formula, symmetry, case, theory, remark, calculated gap between filled and empty levels [eV]
Sn2GeSi, I212121, "Sb substituting for Si, 25% Sb", BEEF-vdW, -, 0.000
Li2PtF6, P42/mnm, "neutral Pt vacancy, 36-atom cell", DD-PBE0, "doubtful: the k-mesh, or the interpolation on it, may be too coarse", 1.480
InAl4AsSb4, R3m, "neutral Sb vacancy (site 2 of 4), 70-atom cell", DFT-LDA, -, 0.000
ordered ZrSn0.5Si0.5Te, "P-4m2, #115", "neutral Te vacancy, 24-atom supercell", hybrid DFT (HSE06), -, 0.000